First-principles data

monoclinic Zn3Mg3S2Se2Te2 [C2] / HSE06 / avg. distance from Mg to its 4 NNs 2.553 Å / avg. distance from Zn to its 4 NNs 2.550 Å
orthorhombic Ni3S [Cmcm], +3% biaxial strain in the (001) plane / WC / electronic density of states near the Fermi level (within about 0.2 eV) 1.107 states/eV per atom
tetragonal ZrHfSi2As2 [P4mm] / PBEsol / lowest Γ-point phonon frequency excluding acoustic modes (imaginary reported as negative) 96.68 cm-1 / 300 K lattice-scattering resistivity in the basal plane 12.68 uOhm cm / e-ph resistivity at 300 K (I ∥ c) 63.48 uOhm cm / electron-phonon coupling constant λ 0.396 / mean free path of electrons at 300 K 9.683 nm
hexagonal Co5Mg [P-62m], on the lattice of MgRh5 / PBEsol+DMFT / calculated energy band gap 0.00 eV